{"formula": "3C-SiC", "sg": "F-43m", "case": "interstitial Cr, charge +1, 5 unpaired electrons", "xc": "HSE06", "chromium–carbon distance for the 4 closest carbon neighbors [Å]": 1.97, "Cr–C bond-stretching force constant (4 nearest C neighbours) [eV/Å²]": 13.6, "chromium–silicon distance for the 6 closest silicon neighbors [Å]": 2.32, "Cr–Si bond-stretching force constant (6 nearest Si neighbours) [eV/Å²]": 7.9}